| Compound | Space group | Functional | Lowest optical phonon at the zone centre (negative if imaginary) [cm⁻¹] |
|---|---|---|---|
| cubic AgPd2Sb | Fm-3m | HISS | 112.0 |